Simulation summary

crystal	space group	case	expt.	functional	remark	result
Ti3RhNi2	P4/mmm	-	-	GGA-PBEsol	without LO-TO splitting	maximum zone-center phonon frequency (no LO-TO splitting) 265 cm^-1
YGaAlN3	P6_3mc	-	-	r2SCANh	-	calculated band-gap energy 3.1 eV
MgCdPbZnSe4	I-4	+1% uniaxial strain along [110]	-	r²SCAN	-	lowest Γ-point phonon frequency excluding acoustic modes (imaginary reported as negative) 41.81 cm^-1; mean electronic dielectric constant ε_∞ 6.292; zero-frequency electronic refractive index (directional average) 2.508
ZrNbN2	P4/mmm	-	-	TM	-	mean atomic volume 11 Å3/atom
Cs2NaCdF6	Fm-3m	+2.4% biaxial strain in the (001) plane	-	HSE	-	mean atomic volume 19 Å3/atom
Rb2Cd2F4BrCl	I4mm	at 2 GPa	-	HSE	-	calculated minimum direct energy gap 4.371 eV
CaSnO3	Pnma	-	-	GGA-PBEsol	without LO-TO splitting	maximum zone-center phonon frequency (no LO-TO splitting) 692 cm^-1
RbTl2NbSe4	I-42m	at 2 GPa	-	HSE	-	lowest Γ-point phonon frequency excluding acoustic modes (imaginary reported as negative) 26.33 cm^-1
Hf3Fe2Ni	P4/mmm	+3% uniaxial strain along [100]	-	OFR2	-	calculated band-gap energy 0.0 eV
Fe2Ni2Ga	R-3m	-	-	r²SCAN	-	lowest Γ-point phonon frequency excluding acoustic modes (imaginary reported as negative) 176.1 cm^-1
Nb4Ir4Ga2BiSb	I-4	-	-	r²SCAN	-	hole effective mass m_h* harmonically averaged over directions 0.459 m₀
ordered Mg0.25Cd0.5Hg0.25Se	I-42m	-	-	OFR2	-	hole effective mass m_h* harmonically averaged over directions 0.240 m₀
Heusler TiFe2Sn	Fm-3m	-	-	HSE	-	lowest Γ-point phonon frequency excluding acoustic modes (imaginary reported as negative) 241.5 cm^-1
ordered V3Mo0.5W1.5	Amm2	-	-	r²SCAN	-	mean atomic volume 14 Å3/atom
TiAl3-type TaPt3	-	-	-	HSE	-	average DOS within approximately ±0.2 eV of the Fermi level 0.267 states/eV per atom; ⟨v_F⟩ 7.148 10⁵ m/s; polycrystalline shear modulus in the Voigt-Reuss-Hill approximation 125.5 GPa; VRH Young's modulus 329.4 GPa; elastic stiffness c11 401.9 GPa; elastic stiffness c12 244.1 GPa
Mg3ZnSi2O8	Cm	+1% uniaxial strain along [001]	-	MACE-MPA-0 (machine-learned potential)	-	mean atomic volume 9 Å3/atom
Hf2Au2CuZnAl2	P-4m2	-	-	PET-MAD-S 1.6 (machine-learned potential)	without LO-TO splitting	maximum zone-center phonon frequency (no LO-TO splitting) 257 cm^-1
KCdBiCl6	P312	-	-	EV93	doubtful	hole effective mass m_h* harmonically averaged over directions 6.008 m₀
Sc2TeSe	P-6m2	+3% uniaxial strain along [0001]	-	PET-OMAD-S (machine-learned potential)	-	mean atomic volume 22 Å3/atom
CoGe2	Cmce	-1.5% biaxial strain in the (001) plane	unstrained CoGe2 (phase not stated): band gap 0 eV (metallic, no gap)	HSE	-	calculated band-gap energy 0.0 eV
Ca2La4Sn2CN	I4/mmm	-	-	HSE12s	-	mean atomic volume 27 Å3/atom
W2IrCu	I4/mmm	-	-	SCAN	doubtful: it includes the strain energy of another functional's geometry	enthalpy of formation 0.1 eV/atom
Ba2LiAuAs2	P-6m2	-1% biaxial strain in the (10-10) plane	-	HSE	-	mean atomic volume 27 Å3/atom
Ca2Pd3Al	R-3m	-	-	revTPSS	doubtful: it includes the strain energy of another functional's geometry	enthalpy of formation -0.7 eV/atom